Simulation summary

r²SCAN gives TcPdAl2(101) surface [No. 123] a specific surface energy of 2.28 J m-2.